DFT results

Compound  Symmetry  Functional  Formation energy [eV/atom]
orthorhombic ZrIrSb  Pnma, No. 62  r2SCAN+rVV10  -0.74